crystal; symmetry; method; remark; ΔH_mix relative to HfC (Fm-3m) and VC (Fm-3m) [meV per atom]
HfV2C3; Immm; DFT-PBE; doubtful: it includes the strain energy of another functional's geometry; 116.5